formula  symmetry  system  method  remark  result
CdHgZn₂S₄ (cadmium mercury zinc sulfide)  Cm  +0.75% [010] uniaxial strain  sX-LDA  -  calculated band gap 1.74 eV
Pt  P6₃/mmc  -  hybrid DFT (HSE06)  -  lowest q = 0 optical phonon frequency ν_opt (minus sign if imaginary) -26.95 cm-1
SrCa₃S₄ (strontium calcium sulfide)  Cmmm  -  DFT (r2SCAN)  -  reciprocal of the direction-averaged inverse hole effective mass 0.533 m_e
NaBaSrO₆I  R3  -  DFT-PBEsol  -  ΔHf -1.75 eV/atom
Au₂SiSb  R3̄m  -  r2SCAN+SOC  -  electronic DOS in a window of about ±0.2 eV centered on the Fermi energy 0.394 states/eV per atom; average band velocity magnitude at EF 10.34 10⁵ m/s
hcp Ni  P6₃/mmc  shear strain of +1.5% between the [11̄00] and [112̄0] directions  CHGNet 0.3.0 (machine-learned potential)  without LO-TO splitting  highest optical phonon frequency at Γ 290 cm-1
In2PbI5Cl  P1  -  DFT (LDA)  doubtful: it includes the strain energy of another functional's geometry  alloy formation enthalpy from the R3 parent compounds In₂PbI₆ and In₂PbCl₆ 13.23 meV atom⁻¹
Na2YAgI5Br  P1  -  DFT (r2SCAN)  -  cell volume per atom 37.9 A^3/atom
V₃CuAg intermetallic  Cmcm  -  DFT (r2SCAN)  -  calculated band gap 0.00 eV
Mg₄Al intermetallic  Immm  -  hybrid DFT (HSE06)  without LO-TO splitting  highest optical phonon frequency at Γ 248 cm-1
V₄Ni intermetallic  C2/m  -  PET-OMat-S (machine-learned potential)  -  lowest q = 0 optical phonon frequency ν_opt (minus sign if imaginary) 129.6 cm-1
Rb₂HfBr₄I₂  C2/m  +2.4% [010] uniaxial strain  DFT (r2SCAN)  -  cell volume per atom 38.6 A^3/atom
HfZrS₃Te  Cm  -0.75% equibiaxial strain in (100)  r2SCAN+D3(BJ)  without LO-TO splitting  highest optical phonon frequency at Γ 316 cm-1
Cu₂InAlSeS₃  P1  -  PET-OMAD-S+D3(BJ) (machine-learned potential)  -  ΔHf -0.64 eV/atom
Zn₂Ge₂P₂SbAs  P1  -  hybrid DFT (HSE06)  without LO-TO splitting  highest optical phonon frequency at Γ 375 cm-1
Li₃BiSe₃S  Cm  -  DFT (LDA)  -  ΔHf -0.70 eV/atom
Rb₂Cu₂HfS₄ (rubidium copper hafnium sulfide)  C222  -1.5% [001] uniaxial strain  hybrid DFT (HSE06)  -  calculated band gap 3.31 eV
Zn₂OCl₂  P3̄m1  -  DFT (LDA)  -  reciprocal of the direction-averaged inverse hole effective mass 0.920 m_e; isotropic shear modulus μ (Hill approximation) 16.05 GPa; Hill Young's modulus EH 43.38 GPa; C11 121.1 GPa; C12 77.36 GPa
Ag₃Cu intermetallic  Pmm2  -  DFT-PBEsol  -  ΔHf 0.09 eV/atom
CaMgAu₂ intermetallic  P4/mmm  -  DFT-PBEsol  doubtful: it relaxed to a cell whose proportions differ from the given one's by over 8%  cell volume per atom 20.1 A^3/atom
Ta₄RhCu intermetallic  Cmmm  -  DFT-PBEsol  without LO-TO splitting  highest optical phonon frequency at Γ 179 cm-1
LiBa2NbO6  Fm-3m  -  WC  doubtful: a missing or small moment may come from starting with too little spin, or none  ΔHf -2.38 eV/atom
InPtPd₂ intermetallic  P4/mmm  -  PET-OMAD-S (machine-learned potential)  without LO-TO splitting  highest optical phonon frequency at Γ 197 cm-1
LuScBiTe (lutetium scandium bismuth telluride)  P1  -  DFT-PBEsol  -  cell volume per atom 26.5 A^3/atom
Mg2AgAl  P63/mmc  -  EAM (force field)  -  lowest q = 0 optical phonon frequency ν_opt (minus sign if imaginary) -71.10 cm-1
ZnAl₂SnN₄ (zinc aluminum tin nitride)  I4̄  -  MACE-MPA-0+D3(BJ) (machine-learned potential)  -  ΔHf -0.83 eV/atom
CsAcF₄ (cesium actinium fluoride)  P4/mmm  +3% [001] uniaxial strain  rSCAN  -  cell volume per atom 21.3 A^3/atom
ScGe₂TaO₆  Amm2  -  PET-MAD-S 1.6+D3(BJ) (machine-learned potential)  -  isotropic shear modulus μ (Hill approximation) 37.21 GPa; Hill Young's modulus EH 100.2 GPa; Voigt-Reuss-Hill Poisson ratio ν_VRH 0.347; longitudinal wave speed cL in a polycrystal 5.212 km s⁻¹; transverse sound velocity vt of the polycrystalline aggregate 2.522 km s⁻¹; Debye temperature ΘD from the average sound velocity 356.5 K
BaCaScTaO₆  F4̄3m  -  r2SCAN+D3(BJ)-ATM  -  cell volume per atom 13.3 A^3/atom
Cs₂MgI₂Cl₂  I4/mmm  -1.5% [100] uniaxial strain  DFT (LDA)  -  cell volume per atom 33.7 A^3/atom
Al  R3̄m  -  AM05  -  electronic DOS in a window of about ±0.4 eV centered on the Fermi energy 0.388 states/eV per atom
NaGaSTe  Cc  -  hybrid DFT (HSE06)  doubtful: it includes the strain energy of another functional's geometry  ΔHf -0.89 eV/atom